Computed values

formula, symmetry, theory, remark, E_f [eV per atom], lab value
SrCaAlTaO6, "F-43m, No. 216", r²SCAN, -, -3.34, -
ZnSiAs2, Pna21, optB88-vdW, doubtful: it includes the strain energy of another functional's geometry, -0.12, ZnSiAs2 (I-42d): formation enthalpy -92.9 kJ/mol
ZnGa4As4S, "R3m, No. 160", r²SCAN, -, -0.54, -
titanium germanide (Ti2Ge), "P-62m, No. 189", r2SCAN-L, doubtful: it includes the strain energy of another functional's geometry, -0.61, -
copper aluminum oxide (CuAlO2), "R-3m, No. 166", LAK, -, -2.10, -
intermetallic TiIr2Cu, "I4/mmm, No. 139", DFT-LDA, -, -0.47, -
lithium zirconium iridium germanide (LiZrIrGe), "F-43m, No. 216", MS2, -, -0.80, -
calcium zinc oxide (Ca2ZnO3), "Immm, No. 71", r2SCAN+rVV10, -, -2.59, -